Calculated properties

(110)-oriented GaZnMn2 surface (space group Fm-3m, No. 225), 4.1 Å film / PBEsol (remark: doubtful: this method may have relaxed the cell to another structure than the given one) / work function: 4.7 eV
(001)-oriented Co4Rh surface (space group I4/mmm, No. 139), 8.7 Å film / PBEsol+SOC / work function: 4.6 eV
IrLa2MgO6, (010)-cut slab, about 8 Å thick / SOGGA / work function: 4.5 eV
(100)-oriented GaIr2CaSi surface (space group P4/nmm, No. 129), 4.1 Å film / PBEsol / work function: 3.9 eV
(100)-oriented Ni2PtMo surface (space group I-4m2, No. 119), 7.3 Å film / r2SCAN+rVV10 / work function: 5.1 eV
(010)-oriented AuY2 surface (space group Pnma, No. 62), 14.7 Å film / r2SCAN+D3(BJ) / work function: 3.3 eV
Zr2AuAg (space group P4/mmm), (110) surface, 4.3 Å film / HSE06 / work function: 3.6 eV
(110)-oriented RuO2 surface (space group P42/mnm, No. 136), 15.8 Å film / PBEsol / work function: 5.3 eV; vs measured: RuO2 (P42/mnm): work function = 4.95 eV (uniformly oxidised above 600 C)
Al, (10-11) film, about 11 Å thick, with Co for the outermost Al / WC / work function: 4.3 eV
(0001)-oriented Pd6La2P surface (space group R-3m, No. 166), 5.7 Å film / HSE06 / work function: 4.4 eV
(101)-oriented Ga5Sc4Ca surface (space group P4/mmm, No. 123), 9.9 Å film / HSE06 / work function: 3.4 eV
SnW2TaS8, ultrathin sheet / r2SCAN+SOC / work function: 5.9 eV